Calculated properties

Within LDA, Nb2Pd (I4/mcm) is found to have a mean atomic volume of 16.7 Å³ per atom.
CaNiPdGeSi (Pma2) (2 + 2 superlattice) was studied in PBEsol, where its ΔEf equals -0.70 eV/atom.
Within PBEsol, TiSnO4 (Pca21) (2 + 2 superlattice) is found to have a 50th-percentile optical transition energy of 6.067 eV.
Within HISS, SrCaGe2O6 (P4/mmm) (1 + 1 superlattice) is found to have a mean atomic volume of 10.5 Å³ per atom.